First-principles data

A Zn atom (bonded to 3 O and 1 H; to 4 O without the defect; 1.74 Å from the defect) at an O vacancy holding one H (charge +1; as H on metal; the missing O was bonded to 1 Ga and 3 Zn; nearest metals Zn at 1.8 Å, Zn at 1.9 Å, Zn at 2.3 Å, Ga at 2.8 Å and Zn at 3.3 Å) in amorphous 1:3:6 indium-gallium-zinc oxide was studied in r2SCAN (remark: such values missed their lab check; a learned potential made the glass), where its ⁶⁷Zn C_Q equals -15.2 MHz and its quadrupole asymmetry parameter η equals 0.85.

gas-phase dissociative attachment (e + BH2(OH) → OH⁻ + BH2) was studied in PBE0-D3(BJ)//ωB97X-D3(BJ) (remark: not checked against measurements), where its thermochemical onset at 0 K equals 4.76 eV.

Within r2SCAN on r2SCAN+rVV10 geometries, one CO2 molecule in organosilicate glass (SiCOH) with one methyl group to each Si (modelled as Si22C22O33H66) (at one cell's bottleneck, centred 1.13 Å from the nearest atom of the undisturbed glass, closest contact O to H 2.30 Å) (remark: not checked against measurements; the glass is a bond-switching model) is found to have a gas permeation barrier, taken as the maximum insertion energy along the easiest path through the glass with respect to the free gas of 0.71 eV and a migration energy E_m (deepest site to the peak of the lowest-barrier path across the glass) of 0.77 eV.

the gas-phase dissociative ionization e⁻ + SiMe3(OMe) → SiMe2(OMe)⁺ + CH3 + 2 e⁻ was studied in CCSD(T)//ωB97X-D3(BJ) (remark: not checked against measurements), where its thermochemical onset at 0 K equals 9.97 eV.